We ran r2SCAN on substitutional oxygen on the nitrogen site (site 1 of 6) in TaW₅N₆ [P3m1, trigonal] (16.7% O-doped) and found that its DOS within ~0.4 eV of EF is 0.654 states/eV per atom.

When Ti₂ZnSi [Pmmm, orthorhombic] is calculated with RPBE, the DOS within ~0.4 eV of EF is 0.752 states/eV per atom.

We ran PBE on substitutional selenium on the arsenic site (next to 1 Sn and 3 Zn) in ZnSnAs₂ [R3m, rhombohedral] (7.14% Se-doped) and found that its DOS within ~0.4 eV of EF is 0.131 states/eV per atom.

When ZrRuP [Pnma, orthorhombic] is calculated with TPSS, the DOS within ~0.4 eV of EF is 0.545 states/eV per atom.